With r2SCAN, we obtain for tetragonal Zn8Y (I4/mmm) an unscreened Drude plasma energy of 5.51 eV, a minimum Drude plasma frequency over polarization directions of 4.73 eV, a lowest plasmon energy ħω_pl of 13.01 eV, a negative of the ratio of the real to the imaginary part of the permittivity at 633 nm of 0.87, a total solar absorptance of an opaque surface of 25 % and a T_lum (film thickness 10 nm) of 16 %.

With r²SCAN+rVV10, we obtain for orthorhombic HgSb2 (Cmcm) a plasma frequency ωp of 6.19 eV, a r.m.s. Fermi speed of 10.7 ×10⁵ m/s, a bulk resistivity × electron mean free path of 15.2 ×10⁻¹⁶ Ω m², an ωp,min of 3.45 eV, a maximum Drude plasma frequency of 9.50 eV and a ρλ product along the best axis of 7.23 ×10⁻¹⁶ Ω m².

With r²SCAN+U, we obtain for cubic WNiPb2O6 (Fm-3m) a Vzz(Pb) of 0.00 ×10²¹ V/m², a Vzz(Ni) of 0.006 ×10²¹ V/m², a η of the EFG at Ni of 0.00, a magnitude of CQ(Ni) of 0.025 MHz, a frequency of the uppermost Ni NQR line of 0.013 MHz and a Vzz(W) of -0.105 ×10²¹ V/m².

With r2SCAN, we obtain for tetragonal ordered Zr0.5Ti0.5Au2 (P4/mmm) a ρλ figure of merit along the worst transport axis of 77.0 ×10⁻¹⁶ Ω m² and a spin polarization of the current of -2 %.

Calculations on triclinic C15H11Cl2NOS (P-1) with r²SCAN+rVV10 yield a formation energy per atom of -0.09 eV/atom.

With r²SCAN+U, we obtain for monoclinic CrMn2SbO6 (P21/c) an avg. Bader charge (Mn) of 1.54 e, an avg. Bader charge (Cr) of 1.91 e, an avg. Bader charge (Sb) of 3.06 e and an avg. Bader charge (O) of -1.34 e.

Calculations on rhombohedral Ag3YF6 (R-3c) with r²SCAN shifted to the HSE06 gap yield a static refractive index n(0) of 1.65, a high-frequency dielectric constant ε∞ of 2.72, an optical constant n at 589 nm of 1.67, a long-wavelength refractive-index anisotropy of 0.047, an optical birefringence at 589 nm of 0.053 and an Abbe number Vd of 38.

Calculations on triclinic VOF2 (P1) with r²SCAN+U yield an opposite-spin valence band edge below the VBM of 1.59 eV and a width of the fully spin-polarized energy window above the CBM of 0.33 eV.

Calculations on orthorhombic AlPd2MgSr2 (Ibam) with r2SCAN yield a calculated VBM–CBM gap of 0.00 eV.

With r2SCAN, we obtain for cubic SnAgSr2 (Fm-3m) a density of states at the Fermi energy of 0.61 per eV per atom.

Calculations on Ta4MoMn (P4/mmm) with r2SCAN yield an average interband ε₂ between 800 and 2500 nm of 35.

With r2SCAN, we obtain for tetragonal AgPt9Pd2 (P4/mmm) a Pd 4d partial density of states at the Fermi level per eV per Pd atom of 1.64, a Pt 5d partial density of states at the Fermi level per eV per Pt atom of 1.40 and an Ag 4d partial density of states at the Fermi level per eV per Ag atom of 0.17.

Calculations on monoclinic C10H12N2O2 (P21) with r²SCAN+rVV10 yield an electron effective mass m* of 16.00 mₑ.

With r²SCAN+rVV10, we obtain for orthorhombic InCuSb2Se5 (Cmc21) an effective hole mass parallel to a of 0.31 mₑ and a hole mass parallel to the c-axis of 1.4 mₑ.

With r2SCAN, we obtain for tetragonal AcLiAsH (P4/nmm) an avg. Bader charge (Li) of 0.86 e, an avg. Bader charge (Ac) of 1.88 e, an avg. Bader charge (As) of -2.02 e and an avg. Bader charge (H) of -0.72 e.

With r2SCAN, we obtain for monoclinic Al3Pd2Sr4 (C2/m) an ε1 at 633 nm of -7.8 and an imaginary part of the relative permittivity at 633 nm of 9.3.